Relaxed structures from a DFT study of As on Ga's site at the Ga core of the perfect 60° dislocation in GaP (F-43m)

They can include metastable forms and reference structures, such as a clean host or a free molecule. Learned potentials proposed many of the starting structures, and made any amorphous part.

The defect in the dipole's cell (AsGa287P288, charge -2), relaxed in r2SCAN:
576
Lattice="18.2202 -18.9769 -0.8794 21.7806 18.9769 0.4988 0 0 15.4207" pbc="T T T"
P 23.952 -0.366 -0.134
Ga 26.108 0.588 -0.136
P 22.144 -3.539 0.021
Ga 17.619 -2.767 -0.005
P 20.072 -6.711 0.15
Ga 22.292 -5.912 0.138
P 15.468 -3.608 0.071
Ga 24.371 -2.724 0.053
P 19.854 -16.206 0.179
Ga 15.498 -15.417 0.23
Ga 22.14 -15.41 0.184
P 22.296 -13.036 0.214
Ga 24.569 -12.273 0.238
Ga 17.86 -12.246 0.236
P 17.905 -9.883 0.241
P 24.62 -9.876 0.22
Ga 20.12 -9.079 0.204
P 26.88 -6.641 0.211
Ga 15.628 -5.957 0.202
P 29.176 -3.282 0.215
P 15.648 -13.056 0.289
Ga 26.876 -9.062 0.266
Ga 29.135 -5.737 0.285
P 10.66 -0.661 0.265
Ga 13.509 -9.133 0.35
P 13.463 -6.801 0.354
Ga 11.184 -2.93 0.382
P 11.313 -9.919 0.467
Ga 31.618 -2.61 0.468
Ga 9.102 -6.134 0.58
P 38.912 -0.418 0.607
P 32.317 -0.3 0.615
Ga 34.601 0.425 0.62
P 6.88 -6.785 0.683
P 9.094 -3.845 0.702
Ga 4.98 -2.749 0.834
P 35.062 2.765 0.781
Ga 30.776 3.733 0.892
Ga 33.08 6.736 0.903
P 5.521 -0.429 1.027
Ga 7.869 0.298 1.041
Ga 1.182 0.423 0.992
P 28.727 2.703 0.986
P 30.86 6.054 0.991
P 8.487 2.631 1.107
Ga 28.662 9.876 1.111
Ga 10.91 3.32 1.237
P 10.878 5.776 1.219
Ga 26.495 6.816 1.199
P 13.129 9.085 1.245
P 26.452 9.142 1.213
P 24.331 5.954 1.312
Ga 13.124 6.662 1.292
P 19.87 9.081 1.331
Ga 15.385 9.882 1.308
Ga 22.088 9.887 1.303
P 15.445 12.273 1.31
P 22.142 12.25 1.328
Ga 17.717 13.039 1.346
Ga 24.359 13.067 1.288
P 15.622 2.727 1.423
Ga 24.474 3.595 1.387
P 17.692 5.916 1.368
Ga 19.912 6.713 1.363
P 17.919 15.406 1.396
P 24.532 15.425 1.365
Ga 20.203 16.217 1.405
P 13.864 -0.512 1.506
P 22.314 2.757 1.472
Ga 17.839 3.544 1.454
Ga 16.015 0.369 1.608
P 20.528 -0.418 1.7
Ga 22.701 0.408 1.703
P 18.759 -3.57 1.943
Ga 20.949 -2.766 1.916
P 27.311 -0.3 1.869
P 25.589 -3.511 2.013
Ga 14.345 -2.814 1.98
P 16.541 -16.229 2.143
Ga 18.782 -15.405 2.114
Ga 21.187 -12.244 2.142
P 21.237 -9.873 2.134
Ga 23.478 -9.086 2.137
P 16.741 -6.742 2.129
P 23.444 -6.707 2.081
Ga 18.932 -5.93 2.068
Ga 25.682 -5.888 2.117
Ga 27.87 -2.627 2.106
P 18.947 -13.041 2.157
Ga 14.582 -12.244 2.228
P 27.993 -9.918 2.21
Ga 16.8 -9.095 2.172
P 30.254 -6.62 2.244
P 14.606 -9.903 2.262
Ga 12.364 -6.04 2.298
P 12.254 -3.719 2.287
Ga 10.211 -9.177 2.416
Ga 32.542 -5.877 2.352
P 32.712 -3.493 2.389
Ga 35.059 -2.745 2.447
P 10.195 -6.867 2.479
P 35.618 -0.418 2.538
Ga 37.882 0.401 2.543
Ga 31.49 0.739 2.542
Ga 5.84 -5.97 2.635
P 5.93 -3.63 2.737
Ga 8.142 -2.972 2.669
Ga 34.063 3.639 2.721
P 31.849 3.007 2.812
P 34.162 5.969 2.81
P 2.21 -0.396 2.919
Ga 27.72 3.612 2.927
Ga 29.772 6.799 2.938
P 8.763 -0.705 2.994
As 29.359 -0.224 2.976
Ga 4.5 0.412 2.953
P 5.009 2.752 2.989
Ga 7.361 3.475 3.028
P 29.761 9.118 3.01
P 7.462 5.873 3.052
P 27.602 5.973 3.056
Ga 9.748 6.63 3.127
P 12.171 2.611 3.204
P 14.301 5.886 3.243
Ga 23.229 6.737 3.239
P 16.515 9.081 3.244
P 23.18 9.095 3.224
Ga 12.006 9.932 3.153
Ga 25.375 9.914 3.155
P 25.408 12.256 3.201
Ga 12.62 0.239 3.324
P 25.583 2.769 3.301
Ga 14.409 3.495 3.311
P 21.034 5.923 3.296
Ga 16.541 6.698 3.283
Ga 18.756 9.871 3.258
P 18.82 12.242 3.271
Ga 21.06 13.045 3.265
P 21.259 15.409 3.325
Ga 23.506 16.241 3.307
P 19 2.75 3.407
Ga 21.192 3.559 3.383
P 17.195 -0.426 3.583
Ga 19.372 0.395 3.591
P 23.816 -0.428 3.669
Ga 25.963 0.422 3.651
Ga 17.618 -2.768 3.849
P 15.467 -3.608 3.926
P 22.112 -3.572 3.875
Ga 24.331 -2.765 3.884
P 19.85 -16.209 4.035
Ga 22.136 -15.414 4.039
P 20.058 -6.726 4.005
Ga 22.276 -5.936 3.991
Ga 15.483 -15.421 4.078
P 15.64 -13.061 4.142
P 22.291 -13.042 4.07
Ga 17.853 -12.252 4.09
Ga 24.563 -12.282 4.093
P 17.897 -9.891 4.095
P 24.61 -9.89 4.075
Ga 20.112 -9.091 4.059
Ga 26.864 -9.082 4.12
P 26.863 -6.676 4.067
Ga 15.629 -5.956 4.056
P 29.162 -3.388 4.083
P 10.661 -0.665 4.12
Ga 13.513 -9.128 4.205
P 13.464 -6.797 4.209
Ga 29.118 -5.792 4.172
Ga 11.183 -2.935 4.236
P 11.318 -9.905 4.323
Ga 31.603 -2.606 4.291
Ga 9.101 -6.141 4.432
P 6.879 -6.796 4.534
P 38.902 -0.417 4.473
P 32.347 -0.304 4.478
Ga 34.607 0.411 4.48
P 9.094 -3.85 4.555
P 35.047 2.757 4.625
Ga 4.981 -2.749 4.689
Ga 30.849 3.791 4.803
Ga 33.096 6.755 4.759
P 5.521 -0.429 4.883
Ga 7.869 0.298 4.897
Ga 1.175 0.422 4.852
P 30.875 6.095 4.851
P 8.487 2.631 4.962
P 28.694 3.011 4.95
Ga 26.515 6.756 5.004
P 26.462 9.097 5.047
Ga 28.661 9.863 4.958
Ga 10.911 3.32 5.093
P 10.878 5.774 5.075
Ga 13.124 6.66 5.148
P 13.129 9.082 5.101
Ga 24.358 13.068 5.143
Ga 24.481 3.582 5.209
P 17.692 5.915 5.224
P 24.336 5.939 5.156
Ga 19.912 6.712 5.217
P 19.87 9.08 5.186
Ga 15.383 9.882 5.163
Ga 22.087 9.886 5.157
P 22.142 12.249 5.183
P 15.444 12.273 5.163
Ga 17.715 13.041 5.2
P 24.532 15.425 5.221
Ga 29.086 0.736 5.26
P 15.622 2.727 5.28
P 22.318 2.749 5.323
Ga 17.839 3.543 5.31
P 17.913 15.408 5.252
Ga 20.198 16.218 5.261
P 13.865 -0.512 5.362
Ga 16.015 0.369 5.464
P 20.52 -0.423 5.563
Ga 22.693 0.399 5.56
P 27.097 -0.343 5.651
P 18.753 -3.574 5.8
Ga 14.345 -2.812 5.835
Ga 20.942 -2.771 5.772
P 23.436 -6.715 5.936
Ga 18.928 -5.935 5.924
P 25.56 -3.524 5.857
Ga 27.811 -2.637 5.898
P 16.531 -16.231 5.994
Ga 18.775 -15.408 5.969
P 18.943 -13.044 6.011
Ga 21.183 -12.248 5.998
P 21.233 -9.878 5.989
Ga 16.797 -9.099 6.028
Ga 23.474 -9.092 5.992
P 16.738 -6.745 5.985
Ga 25.673 -5.9 5.965
Ga 14.577 -12.252 6.084
P 14.603 -9.909 6.117
P 27.994 -9.922 6.066
P 30.27 -6.648 6.104
P 12.255 -3.716 6.143
Ga 12.366 -6.037 6.153
Ga 32.549 -5.875 6.207
P 32.702 -3.489 6.237
Ga 10.217 -9.167 6.273
P 10.197 -6.86 6.335
Ga 35.049 -2.748 6.304
P 35.595 -0.418 6.414
Ga 37.867 0.4 6.412
Ga 31.242 0.645 6.38
Ga 5.841 -5.974 6.485
Ga 8.144 -2.974 6.523
P 5.931 -3.634 6.59
Ga 34.054 3.619 6.573
P 31.861 2.918 6.678
P 34.157 5.955 6.663
P 8.765 -0.706 6.848
P 2.21 -0.396 6.775
Ga 4.5 0.412 6.809
P 5.009 2.752 6.845
Ga 29.787 6.822 6.805
Ga 7.361 3.475 6.884
Ga 27.645 3.744 6.894
P 7.461 5.871 6.908
P 27.592 6.063 6.949
P 29.765 9.136 6.868
Ga 9.747 6.627 6.984
Ga 12.011 9.913 7.02
Ga 25.383 9.894 6.991
P 25.412 12.242 7.047
P 12.172 2.611 7.06
P 14.301 5.886 7.099
P 21.038 5.921 7.148
Ga 16.54 6.698 7.138
Ga 23.235 6.73 7.087
P 16.515 9.081 7.099
P 23.183 9.088 7.073
Ga 18.756 9.87 7.113
P 18.819 12.242 7.125
Ga 21.059 13.046 7.118
Ga 12.623 0.24 7.181
P 25.558 2.803 7.169
Ga 14.41 3.495 7.167
Ga 21.197 3.557 7.234
P 21.258 15.409 7.179
Ga 23.505 16.243 7.161
P 19.004 2.749 7.263
P 17.194 -0.426 7.442
P 23.835 -0.41 7.54
Ga 19.37 0.394 7.452
Ga 25.972 0.479 7.495
P 22.116 -3.565 7.731
Ga 17.618 -2.768 7.707
Ga 24.334 -2.751 7.739
Ga 22.278 -5.931 7.847
P 15.467 -3.607 7.782
P 19.85 -16.208 7.888
Ga 15.483 -15.424 7.934
Ga 22.137 -15.412 7.894
P 22.294 -13.038 7.925
Ga 17.853 -12.253 7.946
Ga 24.567 -12.276 7.948
P 24.617 -9.88 7.93
Ga 20.113 -9.089 7.914
P 20.06 -6.723 7.861
P 26.876 -6.649 7.917
Ga 15.629 -5.955 7.912
P 29.159 -3.292 7.902
P 15.639 -13.062 7.998
P 17.897 -9.89 7.951
Ga 26.874 -9.069 7.974
Ga 29.132 -5.747 7.983
P 10.662 -0.662 7.976
Ga 13.516 -9.126 8.06
P 13.465 -6.796 8.065
Ga 11.185 -2.932 8.092
P 11.321 -9.903 8.178
Ga 31.618 -2.615 8.16
Ga 9.103 -6.135 8.289
P 38.902 -0.419 8.329
P 32.21 -0.288 8.312
Ga 34.525 0.419 8.326
P 6.88 -6.786 8.391
P 9.095 -3.846 8.411
Ga 4.982 -2.75 8.542
P 35.043 2.755 8.483
Ga 30.893 3.793 8.634
Ga 33.105 6.757 8.612
P 5.523 -0.43 8.737
Ga 1.176 0.423 8.709
P 30.884 6.096 8.708
Ga 7.87 0.297 8.75
P 8.488 2.631 8.817
P 28.727 3.02 8.82
Ga 28.663 9.875 8.818
Ga 10.911 3.32 8.949
P 10.879 5.774 8.932
Ga 26.496 6.805 8.891
P 26.455 9.133 8.915
P 24.332 5.952 9.019
Ga 13.126 6.655 9.008
P 13.133 9.075 8.964
P 19.872 9.08 9.039
Ga 15.386 9.88 9.019
Ga 22.089 9.886 9.007
P 22.143 12.249 9.034
P 15.448 12.272 9.019
Ga 24.361 13.064 8.989
P 15.625 2.728 9.136
Ga 24.467 3.598 9.087
P 17.693 5.915 9.079
Ga 19.914 6.711 9.071
Ga 17.719 13.039 9.057
P 17.914 15.407 9.106
P 24.534 15.422 9.07
Ga 20.199 16.216 9.116
P 13.868 -0.509 9.219
P 22.314 2.753 9.186
Ga 17.843 3.543 9.166
Ga 16.02 0.371 9.324
P 20.528 -0.419 9.425
Ga 22.7 0.406 9.426
P 27.152 -0.33 9.475
Ga 20.948 -2.767 9.631
Ga 29.068 0.885 9.638
P 18.758 -3.57 9.657
P 25.576 -3.504 9.711
Ga 14.347 -2.81 9.692
P 16.534 -16.231 9.848
Ga 18.778 -15.406 9.822
P 21.238 -9.872 9.844
Ga 23.48 -9.084 9.847
P 16.741 -6.741 9.841
P 23.446 -6.703 9.79
Ga 18.932 -5.93 9.78
Ga 25.685 -5.885 9.82
Ga 27.836 -2.639 9.767
P 18.945 -13.041 9.866
Ga 14.586 -12.245 9.941
Ga 21.186 -12.244 9.853
P 27.995 -9.912 9.921
Ga 16.801 -9.094 9.884
P 30.263 -6.609 9.943
P 14.608 -9.903 9.973
Ga 12.368 -6.034 10.009
P 12.256 -3.714 9.999
Ga 10.221 -9.163 10.129
Ga 32.554 -5.873 10.059
P 32.712 -3.489 10.097
P 10.199 -6.856 10.19
Ga 35.056 -2.746 10.157
P 35.563 -0.41 10.248
Ga 5.841 -5.967 10.342
Ga 37.851 0.402 10.255
Ga 31.359 0.683 10.314
P 5.931 -3.629 10.445
Ga 8.144 -2.971 10.379
Ga 34.084 3.636 10.434
P 31.887 2.961 10.539
P 34.166 5.968 10.521
P 2.215 -0.399 10.627
P 8.764 -0.704 10.704
Ga 4.503 0.412 10.662
P 5.009 2.753 10.699
Ga 7.362 3.477 10.739
Ga 29.798 6.829 10.663
P 29.768 9.142 10.723
Ga 27.66 3.761 10.787
P 7.463 5.875 10.763
P 27.599 6.078 10.806
Ga 9.749 6.632 10.838
P 12.172 2.612 10.915
Ga 23.226 6.745 10.946
P 23.179 9.1 10.929
Ga 12.007 9.934 10.866
Ga 25.372 9.922 10.853
P 25.408 12.262 10.904
Ga 12.621 0.242 11.035
P 25.573 2.814 11.027
Ga 14.411 3.495 11.023
P 14.304 5.885 10.957
P 21.035 5.924 11.006
Ga 16.543 6.698 10.993
P 16.518 9.081 10.955
Ga 18.759 9.87 10.968
P 18.823 12.24 10.98
Ga 21.064 13.044 10.973
P 21.261 15.407 11.032
Ga 23.509 16.239 11.014
P 19.005 2.751 11.122
Ga 21.197 3.56 11.099
P 17.205 -0.422 11.302
Ga 19.385 0.398 11.317
P 23.876 -0.4 11.396
Ga 26.017 0.498 11.379
P 15.472 -3.603 11.638
P 22.13 -3.554 11.587
Ga 17.623 -2.764 11.564
Ga 24.352 -2.743 11.604
P 19.851 -16.207 11.743
Ga 22.138 -15.41 11.749
P 20.067 -6.716 11.716
Ga 22.287 -5.922 11.703
Ga 15.497 -15.421 11.79
P 22.296 -13.036 11.78
Ga 24.569 -12.272 11.803
Ga 17.858 -12.248 11.802
P 17.902 -9.885 11.807
P 24.62 -9.874 11.786
Ga 20.118 -9.083 11.77
Ga 26.876 -9.061 11.83
P 26.88 -6.639 11.774
Ga 15.633 -5.951 11.768
Ga 29.134 -5.737 11.843
P 29.167 -3.277 11.772
P 10.661 -0.661 11.831
P 15.645 -13.059 11.855
Ga 13.519 -9.121 11.915
P 13.468 -6.792 11.921
Ga 11.184 -2.93 11.948
P 11.325 -9.897 12.034
Ga 31.628 -2.623 12.023
Ga 9.104 -6.133 12.145
P 6.881 -6.782 12.246
P 38.9 -0.417 12.171
P 32.252 -0.305 12.208
Ga 34.558 0.421 12.195
P 9.095 -3.844 12.267
P 35.061 2.759 12.341
Ga 4.982 -2.748 12.399
Ga 30.891 3.803 12.504
Ga 33.108 6.764 12.471
P 5.524 -0.429 12.592
Ga 7.871 0.299 12.607
Ga 1.176 0.423 12.556
P 30.887 6.107 12.569
P 8.489 2.633 12.672
P 28.727 3.047 12.716
Ga 26.488 6.826 12.742
Ga 28.663 9.879 12.673
Ga 10.911 3.322 12.803
P 10.879 5.778 12.786
P 13.131 9.089 12.812
P 26.451 9.15 12.763
Ga 24.478 3.619 12.949
P 17.693 5.916 12.935
P 24.329 5.968 12.868
Ga 13.125 6.664 12.859
Ga 19.912 6.714 12.929
P 19.871 9.081 12.896
Ga 15.387 9.884 12.873
Ga 22.088 9.887 12.868
P 22.143 12.25 12.893
P 15.448 12.275 12.874
Ga 17.72 13.04 12.909
Ga 24.359 13.068 12.852
P 24.533 15.425 12.929
P 15.623 2.728 12.991
P 22.328 2.758 13.043
Ga 17.84 3.545 13.022
P 17.918 15.408 12.959
Ga 20.202 16.216 12.969
P 13.865 -0.509 13.072
Ga 16.015 0.37 13.176
P 20.566 -0.407 13.286
Ga 22.754 0.416 13.303
P 27.194 -0.292 13.373
P 18.767 -3.563 13.512
Ga 14.347 -2.81 13.546
Ga 20.959 -2.758 13.489
P 23.453 -6.694 13.647
Ga 18.937 -5.924 13.636
P 25.592 -3.488 13.575
Ga 27.851 -2.61 13.647
P 16.539 -16.228 13.707
Ga 18.782 -15.404 13.679
P 18.949 -13.038 13.722
Ga 21.189 -12.24 13.708
P 21.242 -9.867 13.7
Ga 16.804 -9.09 13.739
Ga 23.483 -9.077 13.704
P 16.746 -6.737 13.696
Ga 25.692 -5.872 13.68
Ga 29.063 0.975 13.737
Ga 14.59 -12.239 13.797
P 14.611 -9.898 13.829
P 27.995 -9.911 13.776
P 30.263 -6.606 13.8
Ga 12.37 -6.031 13.865
Ga 32.554 -5.871 13.917
P 12.256 -3.712 13.854
Ga 10.224 -9.157 13.985
P 10.201 -6.851 14.046
P 32.714 -3.486 13.962
Ga 35.062 -2.748 14.014
P 35.601 -0.416 14.103
Ga 37.875 0.403 14.108
Ga 5.841 -5.969 14.2
Ga 8.143 -2.972 14.235
Ga 31.39 0.702 14.179
P 5.931 -3.63 14.302
Ga 34.102 3.648 14.289
P 31.915 2.972 14.388
P 34.172 5.975 14.377
P 2.212 -0.396 14.48
Ga 4.502 0.413 14.516
Ga 29.794 6.847 14.523
P 8.763 -0.704 14.56
P 5.01 2.753 14.554
Ga 7.362 3.477 14.594
P 7.463 5.876 14.617
P 29.773 9.157 14.579
Ga 27.703 3.848 14.706
P 27.587 6.143 14.657
Ga 9.749 6.634 14.693
Ga 12.007 9.937 14.72
Ga 25.375 9.913 14.717
P 12.171 2.612 14.77
P 14.302 5.888 14.808
Ga 16.541 6.699 14.848
Ga 23.23 6.739 14.809
P 16.516 9.082 14.809
P 23.18 9.096 14.788
Ga 18.757 9.871 14.824
P 18.82 12.242 14.836
P 25.409 12.256 14.764
Ga 21.061 13.045 14.829
Ga 12.62 0.241 14.889
P 25.597 2.876 14.875
Ga 14.409 3.497 14.877
P 21.035 5.924 14.86
P 21.26 15.409 14.888
Ga 23.508 16.242 14.871
P 19.003 2.751 14.972
Ga 21.195 3.561 14.951
P 17.197 -0.425 15.148
Ga 19.374 0.396 15.158
